{"formula": "Sb2SeS2", "sg": "Pnma", "case": "light: 638, lifetime: 1, gap: HSE06, bands: semilocal, shift: 0.35", "xc": "AMSET (on r2SCAN's bands)", "remark": "with an input set by hand", "mobility of electrons in the cell [cm²/(V s)]": 31.6, "mobility of holes in the cell [cm²/(V s)]": 27.1}
{"formula": "In2MgTe4", "sg": "I-4", "case": "light: 520, lifetime: 1, gap: G0W0, bands: semilocal", "xc": "AMSET (on r2SCAN's bands)", "mobility of electrons in the cell [cm²/(V s)]": 241.7, "mobility of holes in the cell [cm²/(V s)]": 38.0}